Calculated properties

cesium aluminum tin germanide CsAlSn4Ge (Fdd2, #43) by DFT-r2SCAN → volume 33.1 Å³ per atom
rubidium mercury gallium oxide RbHg2GaO4 (P4_2/n, #86) by r²SCANh → volume 22.9 Å³ per atom
Ga2BeGeN4 (Pmn2_1, #31) by DFT-HSE06 → volume 10.2 Å³ per atom
titanium zinc germanide TiZnGe (Cmcm, #63) by DFT-r2SCAN → volume 15.7 Å³ per atom